First-principles data

one H₂O added to a-In-Zn-O (In:Zn = 2:1), either as a molecule or as 2 OH, at a site beside a void where it rests at charge 0 as two hydroxyls, with O bonded to In at 2.26 Å, In at 2.27 Å, In at 2.31 Å, and O bonded to Zn at 1.99 Å, In at 2.18 Å, Zn at 2.25 Å
functional: r2SCAN
remark: a learned potential made the glass; not checked against measurements, and a related check on crystals missed; one site in one model
energy of two hydroxyls relative to the intact molecule: -0.95 eV

one added water molecule (whole or as two hydroxyls) in amorphous Ga-Zn oxide (Ga:Zn = 5:1), at a site beside a void where it rests at charge 0 as a whole molecule, with O bonded to Ga at 2.14 Å
functional: HSE06 (relaxed in HSE06)
remark: a learned potential made the glass; not checked against measurements, and a related check on crystals missed; one site in one model
energy of two hydroxyls relative to the intact molecule: 0.09 eV